{"compound": "CaAg2O4 (calcium silver oxide)", "space_group": "I41/a", "method": "r²SCAN", "bulk modulus K [GPa]": 111}